First-principles data

formula & symmetry & system & theory & average volume per atom [Å³ per atom] \\
\hline
NaLuSSe & I41md, no. 109 & - & GGA-PBE & 23.1 \\
AlAgMo3Nb3 & Pmm2, no. 25 & +1.2% axial strain in the [010] direction & PET-OMat-S (machine-learned potential) & 16.9 \\